compound & case & method & remark & energy above the average of the two neighbouring charge states (positive values indicate a form that is never stable) [eV] \\
\hline
low-density amorphous structure of InGaZnO4 at 5.24 grams per cubic centimetre & O vacancy holding one H (charge 0; as H on metal; the missing O was bonded to 1 In and 2 Zn; nearest metals Zn at 1.9 Å, In at 2.4 Å, Zn at 2.9 Å, Ga at 3.1 Å and Ga at 3.4 Å) & HSE06 & not checked against measurements; a learned potential made the glass; the structure isn't a minimum in HSE06 & 1.28 \\